Calculated properties

When YScO3 in Pnma (-3% uniaxial strain along [001], other dimensions held) is calculated with HSE12s, the theoretical smallest direct gap is 6.885 eV and the median energy of the optical transitions is 10.96 eV.
When LaCoNb2O7Br in P4/mmm is calculated with PBEsol, the volume is 14.6 Å³ per atom.
When Mo$_{4}$SiC$_{2}$P in P$\bar{6}$m2, No. 187 is calculated with PET-OMat-S (machine-learned potential) (remark: without LO-TO splitting), the highest zone-center phonon frequency is 567 cm⁻¹.
We ran PBEsol on ordered Mg$_{0.25}$Zn$_{0.75}$S$_{0.75}$Te$_{0.25}$ in P3m1, No. 156 (shear strain of +2.25% between the [0001] and [1$\bar{1}$00] directions) and found that its mean electron effective mass is 0.16 electron masses.
We ran LDA on PdNiSn$_{4}$ in P4/mmm, No. 123 (remark: doubtful: it includes the strain energy of another functional's geometry) and found that its formation energy is -0.32 eV per atom.
We ran PET-OMAD-S (machine-learned potential) on ordered SnS$_{0.4}$Te$_{0.6}$ in R$\bar{3}$m, No. 166 (remark: without LO-TO splitting) and found that its highest zone-center phonon frequency is 201 cm⁻¹.
We ran r2SCAN+SOC on La$_{4}$BiS$_{7}$ in P$\bar{4}$m2, No. 115 and found that its density of states within about 0.4 eV of the Fermi level is 0.221 states/eV per atom.
When cubic Tl2WBr6 in Fm-3m, #225 is calculated with HSE06 (remark: without LO-TO splitting), the highest zone-center phonon frequency is 307 cm⁻¹.
When alpha-WB in I41/amd is calculated with r2SCAN+rVV10, the density of states within about 0.2 eV of the Fermi level is 0.280 states/eV per atom.
We ran rev-vdW-DF2 on HP1-silicon disulfide in P2$_{1}$/c, No. 14 (uniaxial [001] strain of -2.4%) and found that its mean electron effective mass is 0.57 electron masses.
We ran BEEF-vdW on In3GaPAs3 in Cm (+1% biaxial strain in the (001) plane) and found that its energy relative to the unstrained cell is 1.430 meV/atom and its mean in-plane stress, positive in tension is 0.854 GPa.
When Pb$_{2}$NbN$_{3}$ in C2/c, No. 15 is calculated with r²SCAN, the mean distance from the Pb site to its first shell of neighbours is 2.658 Å.